Calculated properties

compound	case	functional	remark	result
bilayer of GaSe-type GaInS2 (S-Ga-In-S from the bottom) sliding from AbbA BccB to AbbA CaaC stacking	bottom-up stacking notation, uppercase anions	HSE06-D3(BJ) on r2SCAN+rVV10 geometries	not checked against measurements	change in the electrostatic potential step (vacuum above minus below) -5.4 mV; switchable 2D polarization (half the magnitude of the change in the vertical dipole per area) 0.024 pC/m
monoclinic (P21/c) Hf0.5Zr0.5O2 with Sn on 6.25% of the cation sites	clamped to the polar phase's (001) plane at -2% biaxial strain, in its own lowest orientation, one quasi-random Hf15Zr15Sn2O64 cell	DFT (r2SCAN)	not checked against measurements	energy relative to the polar Pca21 film -43.5 meV per formula unit
Pb-doped BaTiO3 perovskite (1 Pb replacing Ba per 8 f.u.)	R3m, stress-free, axes apc ≤ bpc ≤ cpc	DFT-PBEsol	not checked against measurements; includes local shifts around the defects	mean polar displacement of Ti along a 0.105 Å; mean polar displacement of Ti along b 0.105 Å; mean polar displacement of Ti along c 0.105 Å
isolated (0001)-oriented La2O3 film with 4 cation layers, taken from the hexagonal P-3m1 structure	2×2, peroxide-type O adatoms, 2 per face per 53 Å² cell, cell for indices 3.9 × 3.9 × 6.1 Å	one-shot HSE06 on r2SCAN+rVV10 orbitals and geometries	not checked against measurements; the k-mesh can miss a band edge	ionisation energy (mean of both faces) 6.21 eV; electron affinity (mean of both faces) 0.93 eV; calculated band gap (counting any surface states) 5.28 eV